Crystal, System, Functional, Remark, Length of the reacting H–N bond in the transition-state structure [Å], Length of the reacting Hf–O bond in the transition-state structure [Å], Length of the reacting O–H bond in the transition-state structure [Å], Length of the reacting Hf–N bond in the transition-state structure [Å]
amorphous SiO2 surface bearing 4.1 OH groups per nm², "reaction O-H* + HfCp(NMe2)3 → O-Hf(C5H5)(NMe2)2* + HNMe2 (HfCp(NMe2)3 = (cyclopentadienyl)tris(dimethylamido)hafnium) at a full inhibitor layer of 2,2,6,6-tetramethyl-3,5-heptanedione (enol) (bound by Hthd + OH* → C11H19O2* + H2O; 1.4 per nm²), A = 1.45 nm² per cell", r2SCAN+rVV10, one patch of a glass that a learned potential made; the reference layer relaxed to a lower form; the slab has a lower form, 1.05, 3.00, 1.68, 2.26